Computed values

compound, symmetry, case, functional, remark, result
HfYP2 (11-20), #166, d_slab = 7.6 Å, HSE06, -, DOS within ~0.2 eV of E_F 0.326 states/eV per atom
Co2CaP2 (100), #129, d_slab = 15.4 Å, HISS, -, DOS within ~0.2 eV of E_F 0.247 states/eV per atom
Ti4Pd4Zn, I4/mmm, "(001) surface, 5.7 Å film", r2SCAN+SOC, -, DOS within ~0.2 eV of E_F 1.068 states/eV per atom
Bi4Sc5Te (110), #87, d_slab = 13.2 Å, HISS, -, DOS within ~0.2 eV of E_F 0.244 states/eV per atom
IrBa, #194, -, HSE06, -, DOS within ~0.2 eV of E_F 0.364 states/eV per atom; average v_F 7.783 10⁵ m/s
Sn2Ta (101), #140, d_slab = 8.6 Å, r2SCAN+SOC, -, DOS within ~0.2 eV of E_F 0.453 states/eV per atom
Al6Cu3Rh (11-20), #156, d_slab = 4.1 Å, HSE06, -, DOS within ~0.2 eV of E_F 0.367 states/eV per atom
AlRh5Ti4 (110), #123, d_slab = 8.2 Å, BEEF-vdW, -, DOS within ~0.2 eV of E_F 0.996 states/eV per atom
AlCu6, #166, -, r²SCAN, -, DOS within ~0.2 eV of E_F 0.296 states/eV per atom
NbHf3VC5, -, "(010) surface slab, ~9 Å thick, indexed on the ordered crystal's axes, outermost Nb replaced by W", HISS, -, DOS within ~0.2 eV of E_F 0.203 states/eV per atom
Pd6Cu5Ge, Cmmm, "(010) surface, 18.9 Å film", BEEF-vdW, doubtful, DOS within ~0.2 eV of E_F 0.323 states/eV per atom
ordered MgIn0.75Ga0.25 (110), #123, d_slab = 11.3 Å, LDA, doubtful, DOS within ~0.2 eV of E_F 0.498 states/eV per atom
Ag4SnSe5, I4/m, "(001) surface, 10.9 Å film", BEEF-vdW, -, DOS within ~0.2 eV of E_F 0.451 states/eV per atom
NiPt3W, -, "(010) surface slab, ~14 Å thick, indexed on the ordered crystal's axes, outermost Pt replaced by Ir", r²SCAN, -, DOS within ~0.2 eV of E_F 0.903 states/eV per atom
Al3CuZr3Si2 (10-10), #189, d_slab = 17.4 Å, HSE06, -, DOS within ~0.2 eV of E_F 0.372 states/eV per atom
ZnNiPt2 (100), #139, d_slab = 3.9 Å, PBEsol, -, DOS within ~0.2 eV of E_F 1.111 states/eV per atom; largest single-site spin moment (m_max) 0.000 μB
NiZrSi2, #63, -, PBEsol, -, DOS within ~0.2 eV of E_F 0.204 states/eV per atom; VRH shear modulus G 74.77 GPa; Hill-averaged Young's modulus 195.8 GPa; Hill-averaged Poisson ratio 0.309; polycrystalline longitudinal sound velocity 6.741 km/s; S-wave velocity of the polycrystalline material 3.541 km/s
Al5TaTi4 (110), #10, d_slab = 10.3 Å, r2SCAN+SOC, -, DOS within ~0.2 eV of E_F 0.842 states/eV per atom
Cu3Ag2Co, #164, -, WC, -, DOS within ~0.2 eV of E_F 0.548 states/eV per atom; near-E_F spin polarization -43.58 %; largest single-site spin moment (m_max) 1.673 μB
NiCu5, P-3m1, "(11-20) surface, 5.0 Å film", PBEsol, -, DOS within ~0.2 eV of E_F 0.618 states/eV per atom; near-E_F spin polarization -31.53 %; largest single-site spin moment (m_max) 0.412 μB
GaIr2W (110), #123, d_slab = 10.0 Å, HSEsol+SOC, doubtful, DOS within ~0.2 eV of E_F 0.423 states/eV per atom
CoZrGe (100), #129, d_slab = 9.5 Å, r²SCAN, -, DOS within ~0.2 eV of E_F 0.642 states/eV per atom
SnInMg2Sr (100), #107, d_slab = 7.0 Å, BEEF-vdW, -, DOS within ~0.2 eV of E_F 0.496 states/eV per atom
Au2PtLa8 (110), #12, d_slab = 10.0 Å, HSE12s, -, DOS within ~0.2 eV of E_F 1.146 states/eV per atom